## tetragonal (P42/nmc) Hf0.75Zr0.25O2 with Sc on 6.25% of the cation sites and compensating vacancies on 1.56% of the O sites, stress-free, one quasi-random Hf23Zr7Sc2O63 cell
r2SCAN+rVV10 results
remark: this method missed its lab check; functionals disagree widely
mean static permittivity (at fixed strain): 60.7
lowest principal static permittivity (at fixed strain): 18.6
middle principal static permittivity (at fixed strain): 67.9
highest principal static permittivity (at fixed strain): 95.8